Relaxed structures from a DFT study of interstitial H near the interface of SiO2 on Si(111)

They can include metastable forms and reference structures, such as a clean host or a free molecule. Learned potentials proposed many of the starting structures, and made any amorphous part.

A periodic cell (H7O85Si182, net moment 1 μB), relaxed in r2SCAN:
274
Lattice="11.5491 0 0 0 13.3358 0 -0.2515 0.7446 30.4363" pbc="T T T"
Si 7.573 0.173 0.648
Si 9.531 3.612 0.621
Si 9.576 10.256 0.648
Si 11.423 0.279 0.684
Si 1.939 3.442 0.721
Si 0.014 6.888 0.699
Si 3.737 6.917 0.695
Si 1.837 10.264 0.693
Si 5.593 10.322 0.683
Si 3.754 0.377 0.751
Si 5.661 3.583 0.793
Si 7.607 6.838 0.818
Si 7.579 9.154 1.32
Si 7.622 2.438 1.391
Si 1.828 12.507 1.416
Si 11.453 2.494 1.453
Si 1.879 5.708 1.455
Si 5.643 5.805 1.543
Si 9.597 5.806 1.487
Si 3.735 9.135 1.49
Si 11.476 9.124 1.458
Si 5.637 12.508 1.506
Si 9.522 12.463 1.457
Si 3.803 2.487 1.724
Si 7.6 9.143 3.725
Si 7.622 2.452 3.777
Si 11.459 2.477 3.821
Si 1.853 5.761 3.821
Si 9.569 5.795 3.834
Si 3.754 9.134 3.838
Si 11.458 9.128 3.811
Si 1.829 12.483 3.792
Si 9.527 12.466 3.812
Si 5.666 5.807 3.879
Si 5.663 12.482 3.854
Si 3.773 2.472 4.016
Si 1.811 1.346 4.648
Si 9.535 1.353 4.598
Si 7.619 4.682 4.578
Si 11.473 4.683 4.634
Si 1.828 8.001 4.584
Si 5.693 8.043 4.604
Si 9.516 8.031 4.577
Si 7.598 11.346 4.581
Si 3.735 11.362 4.619
Si 11.456 11.358 4.588
Si 5.718 1.351 4.663
Si 3.759 4.706 4.698
Si 7.619 4.69 6.94
Si 1.83 8.013 6.938
Si 9.526 8.022 6.945
Si 7.609 11.341 6.946
Si 11.453 11.356 6.948
Si 1.818 1.343 7.003
Si 5.705 1.345 7.002
Si 9.534 1.352 6.958
Si 3.76 4.699 7.026
Si 11.469 4.687 6.981
Si 5.693 8.036 6.963
Si 3.747 11.358 6.979
Si 5.702 3.579 7.745
Si 9.532 3.578 7.736
Si 3.756 6.931 7.747
Si 11.457 6.917 7.741
Si 1.815 10.231 7.734
Si 9.533 10.237 7.742
Si 3.759 0.244 7.775
Si 7.621 0.221 7.75
Si 11.438 0.231 7.772
Si 1.831 3.574 7.776
Si 7.606 6.91 7.752
Si 5.68 10.252 7.757
Si 1.834 3.579 10.123
Si 5.709 3.578 10.087
Si 9.534 3.583 10.086
Si -0.077 6.915 10.101
Si 3.751 6.921 10.09
Si 7.607 6.912 10.12
Si 1.81 10.225 10.089
Si 5.682 10.247 10.118
Si 9.539 10.232 10.104
Si 3.761 13.582 10.141
Si 7.616 13.554 10.098
Si 11.436 13.567 10.131
Si 7.624 2.442 10.861
Si 3.78 2.496 10.88
Si 11.443 2.471 10.882
Si 1.844 5.801 10.907
Si 5.658 5.796 10.87
Si 9.55 5.808 10.873
Si 3.74 9.136 10.872
Si 7.613 9.141 10.903
Si 11.446 9.118 10.933
Si 1.82 12.441 10.87
Si 9.512 12.439 10.918
Si 5.692 12.464 10.917
Si 7.64 2.438 13.205
Si -0.102 2.479 13.228
Si 3.795 2.525 13.229
Si 5.642 5.787 13.219
Si 9.57 5.807 13.222
Si 3.731 9.133 13.217
Si 1.815 12.424 13.215
Si 1.855 5.8 13.275
Si 7.617 9.142 13.267
Si 11.437 9.107 13.314
Si 9.489 12.434 13.279
Si 5.695 12.468 13.281
Si 1.862 1.35 13.829
Si 7.614 4.69 13.852
Si 5.665 8.023 13.932
Si 9.551 1.325 14.038
Si 5.695 1.384 14.006
Si 3.756 11.343 14.005
Si -0.07 4.693 14.063
Si 1.841 8.011 14.082
Si 9.495 7.99 14.113
Si 11.416 11.346 14.051
Si 3.749 4.713 14.18
Si 7.576 11.331 14.168
Si 1.906 1.334 16.112
Si 7.624 4.664 16.148
Si 5.661 8.024 16.249
Si 3.74 11.332 16.349
Si 9.574 1.327 16.401
Si 5.693 1.401 16.351
Si -0.069 4.696 16.431
Si 11.37 11.342 16.413
Si 9.461 7.934 16.506
Si 1.837 8.013 16.456
Si 3.755 4.727 16.641
Si 7.542 11.313 16.593
Si 9.508 3.58 16.946
Si 0.045 13.603 17.043
Si 3.776 13.573 17.019
Si 1.798 3.437 17.15
Si 5.792 3.63 17.147
Si 7.438 6.784 17.112
Si 1.774 10.276 17.094
Si 7.584 13.622 17.144
Si -0.097 6.916 17.261
Si 3.831 7.048 17.336
Si 5.559 10.14 17.257
Si 9.485 10.147 17.292
H 3.721 13.608 18.501
O 0.486 13.776 18.642
O 1.591 2.938 18.733
O 6.214 3.864 18.738
O 6.924 6.478 18.673
O 1.738 10.408 18.728
O 7.431 0.543 18.77
O 4.129 7.459 18.938
O 5.287 9.846 18.881
O 9.569 9.92 18.94
Si 1.195 1.589 19.533
O 10.406 4.136 19.507
Si 6.642 5.17 19.611
Si 0.137 6.97 19.619
H 10.886 3.38 19.884
Si 4.577 8.742 19.865
H 1.16 5.962 19.975
O 8.028 11.689 20.037
O 0.655 8.44 20.137
Si 8.025 13.295 20.136
Si 1.692 9.692 20.167
O 2.464 0.997 20.322
O 9.508 0.539 20.373
O 8.044 4.941 20.378
O 10.247 6.585 20.352
Si 8.954 10.404 20.354
Si 9.636 5.086 20.577
O 5.393 5.358 20.643
O 3.208 9.275 20.552
O 0.085 2 20.659
O 5.598 8.476 21.123
O 8.055 9.282 21.083
O 1.201 10.815 21.22
Si 10.606 1.002 21.448
O 10.127 10.812 21.366
O 7.159 13.748 21.386
O 4.737 1.36 21.517
Si 3.144 1.426 21.716
Si -0.074 11.405 22.001
O -0.156 13.028 21.964
O 2.707 2.935 22.125
O 9.947 4.578 22.073
Si 6.768 9.144 22.055
Si 5.248 5.499 22.248
Si 5.996 0.841 22.373
O 1.448 6.827 22.54
O 9.989 1.937 22.623
O 6.318 10.589 22.631
O 6.71 6.048 22.654
O 4.003 6.449 22.719
H 0.648 7.205 22.911
O 2.652 13.761 22.896
O 5.138 4.091 23.04
Si 10.424 3.439 23.101
O 0.455 3.466 23.257
O 5.531 12.945 23.278
O 6.576 1.965 23.359
O 7.181 8.359 23.435
Si 2.024 3.405 23.526
O 0.02 10.918 23.527
Si 2.611 6.361 23.572
Si 6.029 11.552 23.89
O 2.512 4.827 24.045
Si 7.087 6.843 23.995
Si 5.994 3.249 24.119
Si 2.283 0.727 24.453
O 9.814 3.844 24.53
O 8.467 6.254 24.648
O 2.377 2.322 24.672
O 0.754 13.651 24.718
O 7.25 4.01 24.757
O 4.818 11.042 24.823
O 7.327 11.773 24.848
H 9.861 13.109 24.846
Si 0.715 10.619 24.943
O 2.294 10.92 24.94
O 5.831 6.584 25.012
O 2.4 7.182 24.965
Si 8.631 4.711 25.185
O 0.587 9.048 25.248
O 5.024 2.849 25.346
O 3.322 13.268 25.401
Si 3.547 11.673 25.6
Si 11.092 13.085 25.635
Si 1.484 7.965 26.047
O -0.002 11.569 26.039
Si 7.536 11.991 26.443
Si 5.733 6.275 26.606
O 8.896 4.671 26.774
O 7.521 13.558 26.832
Si 5.084 3.257 26.911
O 0.36 7.153 26.914
O 8.939 11.306 26.878
O 10.895 13.987 26.948
O 5.793 4.714 27.008
O 7.023 7.065 27.131
O 2.481 8.622 27.146
O 4.353 6.813 27.215
O 3.752 11.433 27.188
O 6.363 11.267 27.256
O 3.624 3.316 27.575
O 5.919 2.14 27.711
O 10.892 3.184 27.794
O 10.64 9.386 27.768
O 1.531 1.794 27.869
Si 7.279 1.329 27.986
Si -0.068 1.688 28.026
O 8.487 2.371 27.961
Si 9.372 3.708 27.98
O 9.475 7.062 28.03
Si 10.915 7.794 28.034
Si 3.759 8.089 27.989
O 4.903 9.222 28.029
Si 5.02 10.831 28.002
Si 9.317 10.282 28.071
O 8.078 9.245 28.247
Si 7.978 7.631 28.267
Si 2.664 2.627 28.666
O 9.228 4.456 29.404
O 9.478 11.121 29.439
O 11.081 1.107 29.478
O 0.004 7.6 29.5
O 3.358 7.668 29.486
O 5.068 11.358 29.515
O 7.22 13.992 29.451
O 3.477 1.553 29.582
O 1.96 3.799 29.559
H 1.601 10.968 29.636
H 5.254 4.335 29.747
O 7.301 7.198 29.651

A periodic cell (H7O85Si182, charge +1), relaxed in r2SCAN:
274
Lattice="11.5491 0 0 0 13.3358 0 -0.2515 0.7446 30.4363" pbc="T T T"
Si 7.617 0.204 0.643
Si 9.538 3.628 0.555
Si 11.44 0.288 0.684
Si 1.951 3.455 0.735
Si 0.026 6.903 0.72
Si 3.748 6.932 0.724
Si 1.851 10.277 0.707
Si 5.604 10.338 0.682
Si 9.588 10.265 0.661
Si 3.779 0.392 0.77
Si 5.67 3.6 0.806
Si 7.61 6.854 0.827
Si 7.589 9.169 1.331
Si 7.643 2.465 1.385
Si 11.454 2.511 1.433
Si 1.849 12.522 1.423
Si 1.891 5.721 1.477
Si 9.604 5.811 1.47
Si 11.491 9.139 1.476
Si 3.751 9.154 1.506
Si 5.674 12.528 1.494
Si 9.545 12.474 1.47
Si 5.654 5.818 1.566
Si 3.816 2.502 1.742
Si 7.618 9.158 3.738
Si 7.646 2.473 3.777
Si 11.471 2.495 3.811
Si 1.872 5.775 3.841
Si 9.585 5.805 3.828
Si 11.479 9.142 3.829
Si 1.849 12.498 3.8
Si 5.693 12.5 3.849
Si 9.551 12.48 3.825
Si 5.684 5.821 3.899
Si 3.775 9.152 3.854
Si 3.792 2.488 4.033
Si 1.825 1.363 4.65
Si 9.555 1.369 4.603
Si 7.641 4.699 4.59
Si 11.488 4.696 4.638
Si 1.851 8.016 4.603
Si 9.535 8.043 4.584
Si 5.713 8.058 4.619
Si 3.762 11.383 4.623
Si 7.621 11.362 4.592
Si 11.479 11.372 4.601
Si 5.743 1.367 4.666
Si 3.778 4.72 4.718
Si 1.837 1.357 7.009
Si 5.732 1.361 7.011
Si 9.556 1.368 6.967
Si 3.784 4.712 7.046
Si 7.644 4.706 6.954
Si 11.489 4.702 6.988
Si 1.859 8.026 6.96
Si 9.549 8.039 6.96
Si 5.717 8.051 6.978
Si 3.773 11.376 6.986
Si 7.634 11.359 6.957
Si 11.478 11.369 6.963
Si 9.556 3.592 7.748
Si 1.843 10.246 7.748
Si 7.646 0.237 7.766
Si 11.459 0.243 7.782
Si 3.783 0.262 7.781
Si 1.851 3.586 7.784
Si 5.729 3.594 7.762
Si 3.786 6.941 7.772
Si 7.629 6.927 7.767
Si 11.481 6.93 7.754
Si 5.706 10.269 7.766
Si 9.556 10.257 7.761
Si 3.786 0.26 10.149
Si 1.858 3.589 10.133
Si 5.74 3.594 10.108
Si 9.562 3.597 10.098
Si -0.051 6.93 10.117
Si 3.791 6.928 10.121
Si 7.633 6.931 10.138
Si 1.84 10.237 10.105
Si 5.712 10.263 10.126
Si 9.563 10.259 10.132
Si 7.64 13.571 10.118
Si 11.459 13.576 10.143
Si -0.082 2.476 10.889
Si 3.807 2.51 10.888
Si 7.656 2.459 10.88
Si 1.873 5.811 10.916
Si 5.701 5.805 10.915
Si 9.572 5.823 10.884
Si -0.08 9.135 10.947
Si 3.776 9.15 10.884
Si 7.639 9.162 10.925
Si 1.846 12.454 10.882
Si 5.715 12.476 10.929
Si 9.534 12.47 10.961
Si -0.067 2.482 13.234
Si 3.82 2.541 13.238
Si 7.677 2.457 13.228
Si 9.594 5.827 13.232
Si 3.773 9.144 13.226
Si 1.84 12.437 13.228
Si 1.892 5.808 13.282
Si 5.699 5.793 13.277
Si -0.089 9.122 13.327
Si 7.647 9.161 13.294
Si 5.712 12.472 13.298
Si 9.515 12.476 13.339
Si 1.896 1.36 13.852
Si 7.675 4.689 13.932
Si 5.726 1.394 13.993
Si -0.045 4.698 14.029
Si 5.704 8.038 13.972
Si 3.772 11.349 14.03
Si 9.582 1.378 14.112
Si 1.876 8.027 14.062
Si 9.519 8.004 14.142
Si -0.108 11.363 14.069
Si 3.785 4.722 14.199
Si 7.596 11.355 14.202
Si 1.939 1.347 16.137
Si 7.714 4.651 16.245
Si 5.699 1.41 16.336
Si 5.702 8.031 16.295
Si -0.002 4.712 16.377
Si 1.892 8.024 16.417
Si 3.739 11.331 16.378
Si 11.389 11.354 16.426
Si 9.644 1.417 16.515
Si 9.478 7.931 16.54
Si 7.548 11.301 16.649
Si 3.79 4.729 16.657
Si 3.8 13.567 17.044
Si 7.627 13.639 17.048
Si 1.771 10.26 17.113
Si 0.09 13.605 17.089
Si 1.828 3.452 17.166
Si 5.825 3.63 17.158
Si 7.452 6.764 17.182
Si -0.032 6.924 17.185
Si 9.635 3.685 17.253
Si 3.857 7.046 17.34
Si 5.539 10.144 17.309
Si 9.517 10.152 17.316
H 3.789 13.62 18.526
O 1.532 2.999 18.743
O 6.908 6.375 18.721
O 1.646 10.304 18.744
O 0.546 13.788 18.674
O 6.231 3.737 18.79
O 7.369 0.657 18.863
O 9.736 3.884 18.9
O 4.126 7.436 18.947
O 5.214 9.856 18.923
H 6.957 1.53 19.016
O 9.59 9.949 18.97
Si 0.151 6.821 19.514
Si 1.21 1.639 19.562
Si 6.583 5.087 19.675
H 1.177 5.83 19.912
Si 4.509 8.727 19.888
O 10.219 6.285 20.027
O 7.985 11.714 19.956
O 0.574 8.285 20.128
Si 9.54 4.815 20.23
Si 1.587 9.56 20.17
Si 8.063 13.274 20.249
O 2.553 1.1 20.277
Si 8.896 10.403 20.35
O 9.543 0.503 20.36
O 7.944 4.839 20.508
O 3.111 9.19 20.56
O 0.141 1.934 20.733
O 5.311 5.284 20.664
O 7.948 9.291 21.015
O 5.513 8.491 21.157
O 1.057 10.651 21.227
O 9.982 10.828 21.444
O 7.181 13.775 21.444
Si 10.661 0.935 21.466
O 4.782 1.399 21.543
O 10.207 4.191 21.541
Si 3.177 1.474 21.712
Si 6.696 9.18 22.047
Si -0.151 11.318 22.04
O -0.146 12.933 21.956
O 2.734 2.971 22.148
Si 5.179 5.494 22.273
Si 6.007 0.881 22.446
O 6.619 6.115 22.648
O 1.361 6.793 22.59
O 6.308 10.659 22.586
O 10.002 1.816 22.655
O 3.918 6.425 22.716
Si 10.458 3.373 22.9
O 2.666 13.778 22.856
H 0.59 7.216 22.976
O 5.122 4.102 23.094
O 0.447 3.389 23.291
O 5.545 12.984 23.334
O 6.618 2.014 23.391
O 7.104 8.422 23.435
Si 2.017 3.386 23.553
Si 2.547 6.342 23.605
O -0.038 10.853 23.564
Si 6.029 11.56 23.9
Si 7.01 6.903 23.993
O 9.714 4.061 24.134
O 2.461 4.813 24.095
Si 6.005 3.283 24.168
Si 2.289 0.702 24.425
O 8.414 6.353 24.611
O 2.398 2.29 24.676
O 0.761 13.614 24.675
O 7.239 4.075 24.798
O 4.811 11.015 24.798
O 2.284 10.883 24.92
O 7.33 11.755 24.851
H 9.87 13.092 24.859
O 5.783 6.619 25.032
O 2.381 7.174 24.992
Si 0.702 10.589 24.97
Si 8.649 4.797 25.072
O 0.568 9.026 25.291
O 5.049 2.836 25.383
O 3.322 13.228 25.363
Si 3.537 11.637 25.583
Si 11.111 13.077 25.631
Si 1.473 7.947 26.087
O 0.016 11.567 26.057
Si 7.537 11.989 26.449
O 9.09 4.69 26.619
Si 5.729 6.279 26.627
O 7.509 13.56 26.821
O 10.935 0.661 26.933
Si 5.095 3.259 26.946
O 8.94 11.313 26.891
O 5.806 4.716 27.024
O 0.351 7.132 26.951
O 7.037 7.051 27.133
O 2.477 8.61 27.174
O 6.355 11.265 27.249
O 3.747 11.41 27.172
O 4.355 6.803 27.259
O 3.629 3.331 27.59
O 5.916 2.139 27.757
O 8.482 2.434 27.781
O 10.933 3.177 27.796
O 10.634 9.38 27.778
O 1.56 1.779 27.902
Si 9.418 3.732 27.889
Si 7.31 1.361 27.956
Si -0.04 1.68 28.034
Si 3.759 8.087 28.018
O 4.906 9.219 28.038
Si 5.017 10.828 28.001
O 9.468 7.06 28.075
Si 10.91 7.791 28.063
Si 9.316 10.283 28.082
O 8.071 9.25 28.246
Si 7.97 7.638 28.28
Si 2.682 2.637 28.689
O 9.212 4.448 29.33
O 7.348 0.726 29.438
O 11.079 1.095 29.476
O 0.014 7.617 29.523
O 3.362 7.682 29.517
O 9.483 11.117 29.451
O 5.068 11.366 29.512
O 3.508 1.575 29.605
O 1.974 3.811 29.575
O 7.272 7.219 29.659
H 1.616 10.975 29.65
H 5.253 4.363 29.761

A periodic cell (H7O85Si182, charge -1), relaxed in r2SCAN:
274
Lattice="11.5491 0 0 0 13.3358 0 -0.2515 0.7446 30.4363" pbc="T T T"
Si 7.601 0.199 0.632
Si 9.534 3.624 0.552
Si 11.429 0.276 0.677
Si 1.95 3.446 0.721
Si 0.027 6.898 0.735
Si 3.75 6.933 0.74
Si 1.847 10.27 0.705
Si 5.602 10.335 0.682
Si 9.578 10.262 0.666
Si 3.774 0.384 0.763
Si 5.666 3.596 0.8
Si 7.608 6.855 0.86
Si 7.583 9.169 1.347
Si 7.638 2.459 1.38
Si 11.451 2.503 1.421
Si 1.842 12.516 1.417
Si 1.892 5.711 1.48
Si 9.605 5.804 1.48
Si 11.484 9.137 1.478
Si 3.748 9.153 1.513
Si 5.666 12.522 1.498
Si 9.531 12.472 1.468
Si 5.651 5.809 1.578
Si 3.812 2.495 1.735
Si 7.612 9.152 3.748
Si 7.639 2.462 3.772
Si 11.466 2.484 3.802
Si 1.869 5.762 3.842
Si 9.582 5.794 3.833
Si 11.472 9.134 3.829
Si 1.842 12.489 3.794
Si 9.541 12.473 3.822
Si 5.677 5.806 3.906
Si 3.77 9.144 3.856
Si 5.686 12.491 3.851
Si 3.786 2.477 4.026
Si 1.818 1.352 4.646
Si 9.549 1.361 4.6
Si 7.636 4.685 4.591
Si 11.483 4.683 4.64
Si 1.845 8.005 4.601
Si 5.706 8.045 4.621
Si 9.53 8.033 4.588
Si 3.754 11.375 4.623
Si 7.614 11.355 4.598
Si 11.471 11.365 4.598
Si 5.737 1.358 4.666
Si 3.771 4.705 4.723
Si 1.829 1.345 7.004
Si 5.725 1.348 7.009
Si 9.551 1.355 6.963
Si 3.777 4.695 7.048
Si 7.638 4.689 6.951
Si 11.482 4.687 6.987
Si 1.852 8.012 6.955
Si 5.71 8.033 6.975
Si 9.543 8.025 6.96
Si 7.627 11.349 6.961
Si 3.766 11.363 6.982
Si 11.471 11.358 6.957
Si 9.55 3.577 7.75
Si 1.835 10.233 7.742
Si 3.774 0.247 7.778
Si 7.64 0.228 7.769
Si 11.453 0.231 7.781
Si 1.842 3.572 7.785
Si 5.723 3.579 7.763
Si 3.778 6.926 7.771
Si 7.624 6.908 7.764
Si 11.475 6.917 7.752
Si 5.698 10.25 7.757
Si 9.552 10.245 7.76
Si 1.848 3.573 10.13
Si 5.732 3.575 10.106
Si 9.553 3.58 10.098
Si -0.056 6.913 10.113
Si 3.781 6.909 10.117
Si 7.628 6.905 10.13
Si 1.832 10.223 10.096
Si 5.705 10.239 10.111
Si 9.558 10.246 10.128
Si 3.778 13.579 10.143
Si 7.633 13.561 10.121
Si 11.452 13.563 10.14
Si 7.648 2.449 10.895
Si 3.796 2.493 10.883
Si 11.458 2.462 10.892
Si 1.864 5.794 10.918
Si 5.692 5.785 10.911
Si 9.57 5.805 10.885
Si -0.084 9.119 10.941
Si 3.764 9.133 10.873
Si 7.635 9.136 10.904
Si 1.837 12.437 10.88
Si 5.707 12.449 10.91
Si 9.528 12.457 10.96
Si 7.659 2.445 13.244
Si -0.085 2.462 13.237
Si 3.815 2.523 13.225
Si 9.588 5.798 13.233
Si 3.761 9.127 13.213
Si 1.83 12.42 13.227
Si 1.897 5.777 13.282
Si 5.677 5.762 13.269
Si -0.089 9.105 13.321
Si 7.643 9.132 13.265
Si 5.709 12.447 13.268
Si 9.505 12.465 13.335
Si 1.887 1.347 13.834
Si 7.658 4.688 13.947
Si 5.694 8.014 13.934
Si 5.705 1.354 13.973
Si -0.044 4.679 14.037
Si 3.768 11.331 14.016
Si 9.567 1.364 14.13
Si 1.871 8 14.059
Si 9.52 7.985 14.12
Si 11.429 11.345 14.069
Si 3.779 4.688 14.226
Si 7.591 11.316 14.165
Si 1.926 1.339 16.117
Si 5.677 8.014 16.246
Si 5.707 1.354 16.292
Si 7.721 4.675 16.256
Si 0.025 4.672 16.387
Si 1.903 7.999 16.418
Si 3.735 11.318 16.364
Si 11.376 11.351 16.431
Si 9.577 1.401 16.528
Si 9.498 7.925 16.514
Si 7.558 11.282 16.58
Si 3.939 4.612 16.665
Si 3.796 13.561 16.996
Si 1.894 3.457 17.137
Si 7.458 6.815 17.149
Si 1.767 10.244 17.085
Si 0.057 13.622 17.052
Si 7.58 13.582 17.136
Si 9.626 3.69 17.227
Si -0.026 6.894 17.165
Si 3.868 6.962 17.297
Si 5.555 10.124 17.253
Si 9.496 10.134 17.3
Si 6.105 3.435 17.361
H 7.275 2.67 18.031
H 3.761 13.611 18.478
O 0.544 13.784 18.636
O 1.566 2.984 18.716
O 6.955 6.618 18.734
O 1.652 10.306 18.723
O 5.785 4.181 18.828
O 7.356 13.682 18.77
O 9.739 3.95 18.87
O 4.161 7.416 18.896
O 5.258 9.83 18.877
O 9.529 9.926 18.956
Si 1.202 1.633 19.525
Si 0.135 6.832 19.504
Si 6.483 5.351 19.668
Si 4.552 8.702 19.838
H 1.155 5.843 19.927
O 10.207 6.317 20.048
O 0.583 8.299 20.112
Si 1.625 9.554 20.142
Si 8.018 13.241 20.149
Si 9.464 4.863 20.186
O 7.996 11.635 20.2
O 2.526 1.074 20.272
O 9.523 13.804 20.298
O 7.866 4.943 20.416
Si 8.926 10.338 20.397
O 3.147 9.156 20.505
O 0.119 1.925 20.69
O 5.295 5.631 20.745
O 5.538 8.514 21.144
O 8.016 9.206 21.101
O 1.167 10.656 21.232
Si 10.625 0.907 21.39
O 10.111 10.658 21.427
O 7.203 13.826 21.385
O 4.763 1.417 21.536
O 10.06 4.191 21.518
Si 3.165 1.478 21.685
O -0.167 12.907 21.9
Si -0.087 11.296 22.002
O 2.709 2.978 22.112
Si 6.712 9.179 22.061
Si 5.206 5.624 22.341
Si 6.043 0.924 22.372
O 10.007 1.789 22.615
O 1.426 6.938 22.604
O 6.305 10.661 22.588
O 6.689 6.122 22.738
Si 10.399 3.361 22.841
O 3.977 6.554 22.866
O 2.657 13.797 22.854
H 0.615 7.309 22.956
O 5.104 4.18 23.072
O 0.399 3.468 23.201
O 6.616 2.082 23.33
O 5.609 13.04 23.315
Si 1.964 3.425 23.484
O 7.087 8.458 23.495
Si 2.555 6.404 23.636
O 0.033 10.881 23.551
Si 6.05 11.606 23.868
O 2.422 4.851 24.023
Si 5.988 3.326 24.119
O 9.671 4.013 24.121
Si 7.049 6.944 24.058
Si 2.259 0.748 24.404
O 2.317 2.343 24.639
O 8.447 6.369 24.677
O 0.737 13.635 24.661
O 7.205 4.107 24.816
O 4.826 11.107 24.793
O 7.351 11.755 24.841
H 9.85 13.083 24.849
Si 0.728 10.611 24.966
O 2.311 10.899 24.96
Si 8.642 4.786 25.066
O 5.805 6.659 25.084
O 2.367 7.157 25.065
O 5.021 2.86 25.331
O 0.577 9.05 25.311
O 3.286 13.291 25.37
Si 3.55 11.706 25.582
Si 11.096 13.082 25.61
O 0.018 11.58 26.05
Si 1.458 7.965 26.118
Si 7.549 11.986 26.432
O 9.095 4.664 26.616
Si 5.721 6.273 26.656
O 7.532 13.554 26.816
O 10.912 0.662 26.919
Si 5.073 3.246 26.9
O 8.947 11.302 26.887
O 5.766 4.706 27.033
O 0.332 7.144 26.967
O 7.039 7.007 27.19
O 2.455 8.624 27.216
O 3.773 11.476 27.173
O 4.351 6.813 27.288
O 6.375 11.268 27.252
O 3.61 3.293 27.558
O 5.904 2.12 27.696
O 8.471 2.429 27.812
O 10.927 3.164 27.818
O 10.629 9.382 27.806
Si 7.296 1.354 27.942
O 1.545 1.751 27.914
Si 9.412 3.724 27.893
Si -0.056 1.659 28.032
Si 3.755 8.104 28.03
O 4.894 9.243 28.021
Si 5.026 10.851 27.993
O 9.467 7.058 28.119
Si 10.904 7.795 28.089
Si 9.304 10.281 28.087
O 8.063 9.243 28.246
Si 7.967 7.631 28.312
Si 2.677 2.616 28.676
O 9.208 4.455 29.328
O 7.301 0.722 29.428
O 11.059 1.061 29.469
O 0.026 7.616 29.539
O 3.375 7.702 29.535
O 9.456 11.121 29.454
O 5.08 11.368 29.512
O 3.512 1.563 29.596
O 1.981 3.8 29.562
H 1.613 10.963 29.648
O 7.266 7.232 29.692
H 5.25 4.361 29.754
